r2SCAN shifted to the HSE06 gap run on monoclinic MnLu4S7 (space group Cm) finished: refractive index in the long-wavelength limit = 2.54, high-frequency dielectric constant = 6.47, n at 589 nm = 2.71, long-wavelength Δn = 0.090, birefringence at a wavelength of 589 nm = 0.103, direct optical absorption onset E_onset at 1 μm⁻¹ = 2.65 eV
r2SCAN+U run on tetragonal Ti2CeSrO6 (space group I-42m) finished: O 2p orbital occupancy per atom = 5.0, oxygen 2p band centre (filled states only, Fermi level at zero) = -5.64 eV
r²SCAN run on orthorhombic AuYSrSe2S (space group Cmcm) finished: zz component of the Sr electric-field-gradient tensor in its principal axis system = -1.50 ×10²¹ V/m², asymmetry parameter of the electric field gradient at Sr = 0.68, abs(CQ) for Sr = 11.1 MHz, highest nuclear quadrupole resonance frequency of strontium = 1.77 MHz, zz component of the Y electric-field-gradient tensor in its principal axis system = 2.27 ×10²¹ V/m², asymmetry parameter of the electric field gradient at Y = 0.47
r²SCAN run on orthorhombic Zn9Pd4Sc11 (space group Cmmm) finished: dNN(Pd–Zn) = 2.69 Å, dNN(Sc–Pd) = 2.70 Å, dNN(Sc–Zn) = 2.86 Å
r²SCAN run on cubic Ru7Zr4Ge6 (space group Im-3m) finished: dNN(Ru–Ge) = 2.52 Å, dNN(Zr–Ru) = 2.88 Å
r2SCAN+rVV10 run on tetragonal ordered Sr2Sb0.5As0.5 (space group P4/mmm) finished: real relative permittivity (n² − k²) at 633 nm = 4.8, absorptive part ε2 of the complex permittivity for 633 nm light = 3.0
r²SCAN run on FeP3 (space group P-1) finished: conduction-band effective mass = 1.60 m₀
r²SCAN run on BaLaMg2Rh (space group P4/mmm) finished: R(450 nm) = 47 %, R(550 nm) = 50 %, R(633 nm) = 50 %, R(650 nm) = 50 %